Nb7AcBa2O17 in P2/m, monoclinic (wavelength: 555, thickness: 200) was studied in r2SCAN, where its b* component in CIE L*a*b* color space equals 4, its chroma equals 4, its solar absorptivity of a planar surface equals 71 %, its visible light transmittance of a film 200 nm thick equals 3 %, its photon-energy span of the hyperbolic band equals 0.00 eV and its difference in %R between polarizations (λ = 555 nm) equals 10 points.
Al8Cu4Y in I4/mmm, tetragonal was studied in PBEsol, at 300 K with vibrations, where its atomic volume at 300 K with phonon contributions (PBEsol) equals 15.12 Å3/atom.
Within r2SCAN, Ga4Ir4Ca3 in I-43m, cubic is found to have a mass density of 8.77 g/cm³, a formation energy ΔEcp relative to the most competing phases of 3 meV atom⁻¹, a cohesive energy of 4.86 eV atom⁻¹ and a N(EF) of 0.39 per eV per atom.
Within r²SCAN+rVV10, Ti5SiSb2 in I4/mcm is found to have a charge-current spin polarization Pj (majority spin positive) of 0.0 %, an rms Fermi velocity of 2.20 10⁵ m/s, a minimum directional plasma frequency of 1.90 eV, a product of bulk resistivity and electron mean free path of 20.1 10⁻¹⁶ Ω m², a resistivity times electron mean free path along the axis where the product is smallest of 12.7 10⁻¹⁶ Ω m² and a resistivity × electron MFP, worst axis of 28.4 10⁻¹⁶ Ω m².
Within r²SCAN+rVV10, HfSc2Se4 in P2_1/m, monoclinic (wavelength: 633, thickness: 200) is found to have a difference in %R between polarizations (λ = 633 nm) of 7 points.
Within r²SCAN+U, monoclinic NiYO3 is found to have a volume per atom of 10.6 Å3/atom.
Within r²SCAN+rVV10, HBO2 in Cc, monoclinic is found to have a calculated bandgap of 7.71 eV.
Within r²SCAN, of the electrons alone, Be4MgS5 in C2, monoclinic is found to have an index of refraction (n) of 2.171 and an optical anisotropy Δn of 0.009.
Within derived from perturbation theory for the dielectric response (r²SCAN), B-V2O5 is found to have a largest principal refractive index of 3.26 and a largest principal component of the Born dynamical charge on vanadium of 8.95 e.
AlWO4 in C2/m was studied in r2SCAN, where its mass density equals 7.69 g/cm³, its formation energy ΔEcp relative to the most competing phases equals -16 meV atom⁻¹ and its cohesive energy equals 6.53 eV atom⁻¹. Experiment gives it a density of 7.69 g/cm³ (single crystal).
LaTiNbO6 in Pna21 was studied in r²SCANh, where its magnetization M equals 0.00 Bohr magnetons per atom.
TaRb3O4 in Cm, monoclinic was studied in r2SCAN, where its volume per atom equals 24.1 Å3/atom.
Within Boltzmann equation in PET-MAD (on a structure that the potential relaxed and DFT didn't), ZrCl2 in P6_3/mmc, hexagonal (temperature: 300) is found to have an orientationally averaged κph at T = 300 K from the BTE with MLIP force constants of 21.80 W m-1 K-1, a κL along the highest-κL direction (BTE, MLIP, 300 K) of 32.10 W m-1 K-1, a lattice thermal conductivity along the least conductive direction at 300 K (BTE, machine-learned potential) of 1.00 W m-1 K-1, a max-to-min anisotropy ratio of the phonon thermal conductivity at 300 K from BTE calculations with a machine-learned force field of 31.09, a Tr(κL)/3 of the isotope-pure crystal at 300 K from the phonon Boltzmann equation with an ML interatomic potential of 24.00 W m-1 K-1 and a mean ratio of phonon linewidth to phonon frequency at 300 K from the Boltzmann equation with MLIP force constants of 0.6 %.
Within r2SCAN, Al3Cu5Li in P-62m, hexagonal is found to have a volume per atom of 12.6 Å3/atom.
Within PBEsol, Pd2CuGa in I4/mmm is found to have a volume per atom of 13.5 Å3/atom.
Within r2SCAN, SrCaTe2O6 in P-1 is found to have an electron effective mass of 1.48 m_e.